compound; system; theory; remark; result
pristine NiSi(010) in the Pnma setting with b as the smallest lattice parameter; Br atom (bonded to Si of the surface) of reacted TiBr4 (split into Br3Ti (on Ni and Si) and Br (on Si)), coverage 0.89 × 10¹⁴ cm⁻²; RPBE ΔSCF on r2SCAN+rVV10 geometries; "not checked against measurements; the thin slab distorts; the surface is metastable, as it has a lower form; other products may be lower"; Br 3d5/2 BE shift (after adding the work function of the surface without adsorbates, reference: Br attached to Ti in TiBr4 vapor) -2.52 eV
pristine (0001) facet of α-phase Al2O3; Br atom (bonded to Ti) of intact adsorbed TiBr4, coverage 0.73 × 10¹⁴ cm⁻²; PBEsol ΔSCF on r2SCAN+rVV10 geometries; "not checked against measurements; partly dissociated, with a bond stretched by over 18%"; Br 3d5/2 binding energy shift relative to Br bonded to Ti in gas-phase TiBr4 -2.36 eV
bare Cu(111); Br atom (bonded to 3 Cu of the surface) of reacted SiH2Br2 (split into BrH2Si (on Cu) and Br (on Cu)), coverage 1.14 per nm²; RPBE ΔSCF on r2SCAN+rVV10 geometries; "not checked against measurements; other products may be lower"; Br 3d5/2 BE shift (after adding the work function of the surface without adsorbates, reference: Br attached to Si in SiH2Br2 vapor) -2.97 eV
hydroxylated hexagonal La2O3(0001) with a surface OH concentration of 10.0 × 10¹⁴ cm⁻²; "Br atom (bonded to 2 La of the surface; accepting 2 H bonds from O) of reacted HBr (split into Br (on La) and H (on O)), coverage 0.83 × 10¹⁴ cm⁻²"; PBEsol ΔSCF on r2SCAN+rVV10 geometries; "not checked against measurements; one of several forms of this termination; the surface is metastable, as it has a lower form; other products may be lower; a little less sure, as it converged slowly"; Br 3d5/2 binding energy shift relative to Br bonded to H in gas-phase HBr -5.13 eV